We ran DFT (r2SCAN) on SnGe2O5 (Pbam) and found that its computed band gap is 0.8 eV.
We ran hybrid DFT (HSE06) on Ga3SbS6 (R3) and found that its computed band gap is 2.4 eV.
We ran r2SCAN+rVV10 on CaTe (P63/mmc) and found that its density is 3.55 g/cm³, its energy above competing phases is 175 meV/atom and its cohesive energy is 4.11 eV/atom. When CaTe (B1, Fm-3m) is measured, the density is 4.33 g/cm³. When CaTe (Fm-3m) is measured, the cohesive energy is 662 kJ/mol (heats of formation).
We ran DFT (r2SCAN) on Na2LiY2B3N6 (Pn-3m) and found that its formation energy is -1.2 eV/atom.